[RPBE] TiN in No. 225, ordered alloy with Sc substituting for 1 of 8 Ti atoms, neutral Ti7ScN8 cell of symmetry Fm-3m, in tension along [100], other stresses relaxed: true tensile stress (at 13.7% tensile strain) = 27.5 GPa, true tensile stress (at 15% tensile strain) = 27.4 GPa, true tensile stress (at 17.5% tensile strain) = 26.6 GPa
[RPBE] NbC in No. 225, in tension along [110], other stresses relaxed (remark: past the first instability in r2SCAN): true tensile stress (at 25% tensile strain) = 48.5 GPa, true tensile stress (at 27.5% tensile strain) = 50.5 GPa, true tensile stress (at 30% tensile strain) = 52.2 GPa, true tensile stress (at 32.5% tensile strain) = 53.4 GPa, true tensile stress (at 35% tensile strain) = 54.2 GPa, true tensile stress (at 37.5% tensile strain) = 54.6 GPa
[RPBE] Si2N2O in No. 36, sinoite structure, axes c < b < a, in tension along [001], other stresses relaxed: true tensile stress (at 15% tensile strain) = 38.6 GPa, true tensile stress (at 17.5% tensile strain) = 41.3 GPa, true tensile stress (at 20% tensile strain) = 41.8 GPa, true tensile stress (at 21.2% tensile strain) = 41.2 GPa, true tensile stress (at 22.5% tensile strain) = 39.9 GPa
[GGA-PBEsol] Rh2Si in No. 62, Co2Si-type structure, axes b < a < c, in tension along [010], other stresses relaxed (remark: past the first instability in r2SCAN): true tensile stress (at 12.5% tensile strain) = 20.0 GPa, true tensile stress (at 15% tensile strain) = 21.6 GPa, true tensile stress (at 15.7% tensile strain) = 21.6 GPa, true tensile stress (at 16.2% tensile strain) = 21.6 GPa, true tensile stress (at 16.9% tensile strain) = 21.1 GPa, true tensile stress (at 17.5% tensile strain) = 18.6 GPa
[r²SCAN] NiSi2 in No. 225, fluorite-type structure, in tension along [100], other stresses relaxed (remark: past the first instability in r2SCAN): true tensile stress (at 70% tensile strain) = 31.7 GPa
[RPBE] AlAs in F-43m, under a constant hydrostatic tension of 2 GPa, in tension along [100], other stresses relaxed, stress and strain counted from the hydrostatic state: true tensile stress (at 30% tensile strain) = 18.6 GPa, true tensile stress (at 32.5% tensile strain) = 18.8 GPa, true tensile stress (at 35% tensile strain) = 18.8 GPa, true tensile stress (at 37.5% tensile strain) = 18.5 GPa, true tensile stress (at 40% tensile strain) = 17.8 GPa
[RPBE] ZrN in Fm-3m, in tension along [211], other stresses relaxed: true tensile stress (at 15% tensile strain) = 30.5 GPa, true tensile stress (at 17.5% tensile strain) = 29.7 GPa
[r²SCAN] CuAl2 in I4/mcm, C16 structure, in tension along [001], other stresses relaxed: true tensile stress (at 1% tensile strain) = 1.67 GPa, true tensile stress (at 2.5% tensile strain) = 3.87 GPa, true tensile stress (at 5% tensile strain) = 6.79 GPa, true tensile stress (at 5.6% tensile strain) = 7.11 GPa, true tensile stress (at 6.2% tensile strain) = 7.18 GPa, true tensile stress (at 6.9% tensile strain) = 6.99 GPa
[RPBE] Al3Sc in Pm-3m, L12 structure, under a constant hydrostatic tension of 2 GPa, in tension along [111], other stresses relaxed, stress and strain counted from the hydrostatic state: true tensile stress (at 30% tensile strain) = 11.3 GPa, true tensile stress (at 32.5% tensile strain) = 11.1 GPa
[r²SCAN] Mo in No. 229, ordered alloy with Ti substituting for 1 of 16 Mo atoms, neutral Mo15Ti cell of symmetry Pm-3m, in tension along [100], other stresses relaxed: true tensile stress (at 1% tensile strain) = 3.78 GPa, true tensile stress (at 2.5% tensile strain) = 9.10 GPa, true tensile stress (at 5% tensile strain) = 17.0 GPa, true tensile stress (at 7.5% tensile strain) = 23.5 GPa, true tensile stress (at 10% tensile strain) = 28.5 GPa, true tensile stress (at 12.5% tensile strain) = 30.9 GPa
[r²SCAN] W in No. 229, ordered alloy with Cu substituting for 1 of 16 W atoms, neutral W15Cu cell of symmetry Pm-3m, in tension along [100], other stresses relaxed: true tensile stress (at 1% tensile strain) = 3.81 GPa, true tensile stress (at 2.5% tensile strain) = 9.00 GPa, true tensile stress (at 5% tensile strain) = 16.3 GPa, true tensile stress (at 7.5% tensile strain) = 21.6 GPa, true tensile stress (at 10% tensile strain) = 24.4 GPa, true tensile stress (at 12.5% tensile strain) = 25.3 GPa
[RPBE] Co in No. 194, in tension along [10-10], other stresses relaxed (remark: past the first instability in PBEsol): true tensile stress (at 27.5% tensile strain) = 24.1 GPa
[r²SCAN] InP in No. 216, ordered alloy with Ge substituting for 1 of 8 In atoms, neutral In7GeP8 cell of symmetry F-43m, in tension along [111], other stresses relaxed: true tensile stress (at 15% tensile strain) = 11.1 GPa, true tensile stress (at 17.5% tensile strain) = 11.6 GPa, true tensile stress (at 20% tensile strain) = 11.3 GPa
[RPBE] Cu in No. 225, ordered alloy with La substituting for 1 of 16 Cu atoms, neutral Cu15La cell of symmetry Im-3m, in tension along [110], other stresses relaxed (remark: so low a stress is rough, and there may be a later peak; past the peak, where the crystal may have given way): true tensile stress (at 4.7% tensile strain) = 1.35 GPa
[RPBE] Ge3N4 in No. 176, β-Si3N4-type structure, in tension along [10-10], other stresses relaxed: true tensile stress (at 1% tensile strain) = 2.07 GPa, true tensile stress (at 2.5% tensile strain) = 5.18 GPa, true tensile stress (at 5% tensile strain) = 10.5 GPa, true tensile stress (at 7.5% tensile strain) = 15.7 GPa, true tensile stress (at 10% tensile strain) = 20.8 GPa, true tensile stress (at 12.5% tensile strain) = 25.4 GPa
[RPBE] Rh in No. 225, in tension along [211], other stresses relaxed: true tensile stress (at 1% tensile strain) = 3.66 GPa, true tensile stress (at 2.5% tensile strain) = 8.62 GPa, true tensile stress (at 5% tensile strain) = 15.5 GPa, true tensile stress (at 7.5% tensile strain) = 20.6 GPa
[GGA-PBEsol] WC in No. 187, WC-type structure, in tension along [2-1-13], other stresses relaxed: true tensile stress (at 1% tensile strain) = 7.20 GPa, true tensile stress (at 2.5% tensile strain) = 17.2 GPa, true tensile stress (at 5% tensile strain) = 31.6 GPa, true tensile stress (at 7.5% tensile strain) = 43.0 GPa, true tensile stress (at 10% tensile strain) = 51.5 GPa, true tensile stress (at 12.5% tensile strain) = 57.6 GPa
[r²SCAN] Al3Zr in No. 139, D023 structure, in tension along [110], other stresses relaxed: true tensile stress (at 15% tensile strain) = 18.0 GPa, true tensile stress (at 17.5% tensile strain) = 18.5 GPa, true tensile stress (at 20% tensile strain) = 18.1 GPa
[GGA-PBEsol] Ru in No. 194, ordered alloy with Al substituting for 1 of 16 Ru atoms, neutral Ru15Al cell of symmetry P-6m2, in tension along [0001], other stresses relaxed: true tensile stress (at 1% tensile strain) = 5.05 GPa, true tensile stress (at 2.5% tensile strain) = 12.1 GPa, true tensile stress (at 5% tensile strain) = 22.2 GPa, true tensile stress (at 7.5% tensile strain) = 30.3 GPa, true tensile stress (at 10% tensile strain) = 34.7 GPa, true tensile stress (at 12.5% tensile strain) = 36.0 GPa
[rev-vdW-DF2] HfS2 in No. 164, 1T polytype, in tension along [10-10], other stresses relaxed (remark: past the first instability in r2SCAN+rVV10): true tensile stress (at 15% tensile strain) = 14.8 GPa, true tensile stress (at 17.5% tensile strain) = 16.0 GPa, true tensile stress (at 20% tensile strain) = 16.8 GPa, true tensile stress (at 22.5% tensile strain) = 17.1 GPa, true tensile stress (at 25% tensile strain) = 17.1 GPa, true tensile stress (at 27.5% tensile strain) = 16.6 GPa
[GGA-PBEsol] Ge in No. 194, hexagonal-diamond structure, in tension along [10-10], other stresses relaxed: true tensile stress (at 15% tensile strain) = 12.1 GPa, true tensile stress (at 17.5% tensile strain) = 12.5 GPa, true tensile stress (at 18.8% tensile strain) = 12.6 GPa, true tensile stress (at 20% tensile strain) = 12.5 GPa, true tensile stress (at 20.6% tensile strain) = 12.3 GPa, true tensile stress (at 21.2% tensile strain) = 11.9 GPa
[r2SCAN+rVV10] P in No. 64, black-phosphorus-type structure, axes a < c < b, in tension along [010], other stresses relaxed: true tensile stress (at 1% tensile strain) = 0.46 GPa, true tensile stress (at 2.5% tensile strain) = 0.99 GPa, true tensile stress (at 5% tensile strain) = 1.61 GPa
[GGA-PBEsol] ZnO in No. 186, wurtzite structure, under a constant hydrostatic pressure of 8 GPa, in tension along [0001], other stresses relaxed, stress and strain counted from the hydrostatic state: true tensile stress (at 15% tensile strain) = 29.2 GPa, true tensile stress (at 17.5% tensile strain) = 34.6 GPa, true tensile stress (at 20% tensile strain) = 39.2 GPa, true tensile stress (at 22.5% tensile strain) = 41.5 GPa, true tensile stress (at 23.8% tensile strain) = 41.3 GPa, true tensile stress (at 25% tensile strain) = 37.8 GPa
[r²SCAN] CdTe in No. 216, in tension along [210], other stresses relaxed: true tensile stress (at 15% tensile strain) = 4.58 GPa, true tensile stress (at 17.5% tensile strain) = 5.03 GPa, true tensile stress (at 20% tensile strain) = 5.34 GPa, true tensile stress (at 22.5% tensile strain) = 5.46 GPa, true tensile stress (at 25% tensile strain) = 5.50 GPa, true tensile stress (at 27.5% tensile strain) = 5.42 GPa
[GGA-PBEsol] VAl3 in I4/mmm, D022 structure, in tension along [100], other stresses relaxed (remark: past the first instability in r2SCAN): true tensile stress (at 13.8% tensile strain) = 18.4 GPa, true tensile stress (at 14.4% tensile strain) = 18.2 GPa, true tensile stress (at 15% tensile strain) = 16.6 GPa
[r²SCAN] AlMo3 in No. 223, Cr3Si-type structure, in tension along [100], other stresses relaxed (remark: past the first instability in r2SCAN): true tensile stress (at 20% tensile strain) = 39.6 GPa, true tensile stress (at 22.5% tensile strain) = 40.4 GPa, true tensile stress (at 25% tensile strain) = 40.8 GPa, true tensile stress (at 27.5% tensile strain) = 41.0 GPa, true tensile stress (at 30% tensile strain) = 40.7 GPa, true tensile stress (at 32.5% tensile strain) = 40.2 GPa
[r²SCAN] Al3Ta in No. 139, D022 structure, in uniaxial strain normal to (100), lateral lattice held: true tensile stress (at 1.2% tensile strain) = 3.19 GPa, true tensile stress (at 3% tensile strain) = 7.63 GPa, true tensile stress (at 6% tensile strain) = 14.2 GPa, true tensile stress (at 9% tensile strain) = 19.7 GPa, true tensile stress (at 12% tensile strain) = 24.1 GPa, true tensile stress (at 15% tensile strain) = 27.5 GPa
[GGA-PBEsol] VC in No. 225, in tension along [100], other stresses relaxed: true tensile stress (at 1% tensile strain) = 6.19 GPa, true tensile stress (at 2.5% tensile strain) = 14.3 GPa
[r²SCAN] NbAl3 in I4/mmm, D022 structure, under a constant hydrostatic tension of 2 GPa, in tension along [001], other stresses relaxed, stress and strain counted from the hydrostatic state: true tensile stress (at 1% tensile strain) = 2.63 GPa, true tensile stress (at 2.5% tensile strain) = 6.36 GPa, true tensile stress (at 5% tensile strain) = 12.0 GPa, true tensile stress (at 7.5% tensile strain) = 16.9 GPa, true tensile stress (at 10% tensile strain) = 21.0 GPa, true tensile stress (at 12.5% tensile strain) = 24.3 GPa
[RPBE] BAs in No. 216, under a constant hydrostatic pressure of 4 GPa, in tension along [100], other stresses relaxed, stress and strain counted from the hydrostatic state: true tensile stress (at 15% tensile strain) = 34.8 GPa, true tensile stress (at 17.5% tensile strain) = 39.4 GPa, true tensile stress (at 20% tensile strain) = 43.4 GPa, true tensile stress (at 22.5% tensile strain) = 46.5 GPa, true tensile stress (at 25% tensile strain) = 48.7 GPa, true tensile stress (at 27.5% tensile strain) = 50.1 GPa
[RPBE] MgF2 in No. 136, rutile-type structure, in tension along [001], other stresses relaxed (remark: past the first instability in r2SCAN): true tensile stress (at 20% tensile strain) = 16.5 GPa, true tensile stress (at 22.5% tensile strain) = 17.1 GPa, true tensile stress (at 25% tensile strain) = 17.5 GPa, true tensile stress (at 27.5% tensile strain) = 17.7 GPa, true tensile stress (at 30% tensile strain) = 17.7 GPa, true tensile stress (at 32.5% tensile strain) = 17.6 GPa
[r2SCAN+rVV10] ZrS2 in No. 164, 1T polytype, in tension along [0001], other stresses relaxed: true tensile stress (at 12.5% tensile strain) = 1.45 GPa, true tensile stress (at 15% tensile strain) = 1.38 GPa